compound; case; theory; remark; energy of the initial state relative to the neutral dangling bond alone and NH3 in the gas [eV]
Ge3≡Ge• dangling bond near the GeO2/Ge(001) interface; 0.9 Å into the Ge from interface 1, total charge 0, reaction: among the atoms of Ge• + NH3, a step that breaks Ge-Ge and N-H and forms Ge-H and Ge-N; r²SCAN+rVV10; "one path at one site in one model; may include a change elsewhere in the stack; not checked against measurements"; -0.77